First-principles data

## cubic strontium tin fluoride (SrSnF₆) in Fm3̄m, (001)-oriented surface, 8.7 Å film
SCAN+rVV10 results
remark: doubtful: it includes the strain energy of another functional's geometry
surface energy γ: 0.34 J/m^2

## CsAsF4 in C2, (100) surface, 15.2 Å film
HSEsol+SOC results
remark: doubtful: it includes the strain energy of another functional's geometry
surface energy γ: 0.07 J/m^2

## Ba2Ag4Sn2SeS5Te2 in P1
r2SCAN results
average electron effective mass: 0.41 m₀

## tetragonal Au₄Cu₄In intermetallic in I4/m, (100)-oriented surface, 8.0 Å film
r2SCAN results
E_vac − E_F: 4.48 eV